At the PBE level, BaSrHfTiO6 in Pmmm, orthorhombic (remark: doubtful: the cell and its end members may not have kept one structure) shows a mixing energy relative to BaSrTi2O6 and BaSrHf2O6 in the Amm2 structure of 13.83 meV per atom.